Simulation summary

crystal & space group & theory & interlayer spacing in the crystal [Å] & d_min (interlayer, atom to atom) [Å] \\
\hline
Mn₃GeS₇ & P1 & r2SCAN+rVV10 & 5.61 & 3.45 \\